single layer of SnS-type SiS, homogeneous ferroelectric switching, lattice constants fixed, s the path length over all atoms; r2SCAN+rVV10 (remark: not checked against measurements; the gap closes away from the polar form, so it's sensitive to the k-mesh; the gap closes, so it's sensitive to the k-mesh); energy change from the start of the path to s = 0.29 Å 160.3 meV per 4-atom cell; energy change from the start of the path to s = 0.59 Å 586.2 meV per 4-atom cell; energy change from the start of the path to s = 0.96 Å 945.3 meV per 4-atom cell; energy change from the start of the path to s = 1.65 Å 443.7 meV per 4-atom cell; energy change from the start of the path to s = 2.25 Å 357.8 meV per 4-atom cell